{"formula": "monoclinic LiV6O13", "sg": "C2/m, #12", "xc": "r²SCAN+U", "unscreened plasma energy of free electrons [eV]": 0.73, "least unscreened plasma energy over polarisations [eV]": 0.07, "lowest plasmon [eV]": 9.66, "sunlight absorbed by an opaque piece [%]": 77, "daylight through a 10 nm film [%]": 76, "width of hyperbolic range [eV]": 0.05}
{"formula": "monoclinic ScTa2S6", "sg": "C2/m, #12", "xc": "r²SCAN+rVV10", "bulk modulus [GPa]": 41}
{"formula": "tetragonal CaMgGa2Al", "sg": "I-4m2, #119", "xc": "r2SCAN", "volume [Å³/atom]": 20.9}
{"formula": "monoclinic LiInW2O8 (lithium indium tungstate)", "sg": "C2/c, #15", "xc": "r2SCAN", "elastic constant (C46) [GPa]": -14.1}
{"formula": "monoclinic VCo2Ni8", "sg": "C2/m, #12", "xc": "r2SCAN", "plasma frequency [eV]": 3.10, "rms Fermi velocity [×10⁵ m/s]": 2.12, "resistivity times mean free path [×10⁻¹⁶ Ω m²]": 12.7, "lowest plasma frequency [eV]": 2.61, "highest plasma frequency [eV]": 3.43, "resistivity times mean free path along best axis [×10⁻¹⁶ Ω m²]": 9.98}
{"formula": "tetragonal Ta5Nb4Mo", "sg": "P4/mmm, #123", "xc": "r2SCAN", "reflectance (450 nm) [%]": 50, "reflectance (550 nm) [%]": 47, "reflectance (633 nm) [%]": 52, "reflectance (650 nm) [%]": 54}
{"formula": "orthorhombic V6Mo5Ni", "sg": "Immm, #71", "xc": "r2SCAN", "reflectance (450 nm) [%]": 58, "reflectance (550 nm) [%]": 61, "reflectance (633 nm) [%]": 65, "reflectance (650 nm) [%]": 66}
{"formula": "tetragonal Th2Rh3IrSi4", "sg": "P-4m2, #115", "xc": "r2SCAN", "nearest neighbours (Rh–Si) [Å]": 2.42, "nearest neighbours (Ir–Si) [Å]": 2.45, "nearest neighbours (Th–Rh) [Å]": 3.17}